{"formula": "arsenic selenide", "sg": "C2/m, no. 12", "case": "Ti interstitial defect", "xc": "r2SCAN+rVV10", "remark": "the spin is unsure; a lower state may be missing; the guest may have taken a host atom's site; this charge state isn't settled", "local magnetic moment on the Ti atom in charge state +3, within its PAW sphere [μ_B]": 0.64}
{"formula": "ferroelectric LN", "case": "Ti substitutional on Nb", "xc": "r2SCAN", "remark": "this charge state isn't settled", "local magnetic moment on the Ti atom in charge state +2, within its PAW sphere [μ_B]": -0.02}